Calculated properties

Q: What does PET-OMat-S (machine-learned potential) give for NaMgBiO4 in I-4 (at 20 GPa) (remark: without LO-TO splitting)?
A: The top optical phonon is 639 cm⁻¹.

Task: estimate the HSE06 result for PtNiCuAl3 in P4mm (remark: without LO-TO splitting).
Answer: top optical phonon 373 cm⁻¹

Task: estimate the PBEsol result for MgY3C in Pm-3m (remark: without LO-TO splitting).
Answer: top optical phonon 246 cm⁻¹

Task: estimate the PET-MAD-S 1.6 (machine-learned potential) result for TaZrWSi6 in Fmm2, No. 42 (remark: without LO-TO splitting).
Answer: top optical phonon 367 cm⁻¹